DFT results

At the PBEsol level, O_i^{×} in La-Zn-Bi compound La4Zn3Bi8 in Fmm2, no. 42 (30-atom cell, chemical potentials of the pure elements) shows a formation energy E_f of -2.51 eV.
At the r2SCAN level, a (100) slab of YFeCrSi2 (yttrium iron chromium silicide) in I-4m2, no. 119 (7.7 Å thick film) shows an electronic DOS in a window of about ±0.2 eV centered on the Fermi energy of 0.546 states/eV per atom, a DOS spin polarization near EF of 9.71 % and a largest local magnetic moment (spin contribution) of 3.385 μB.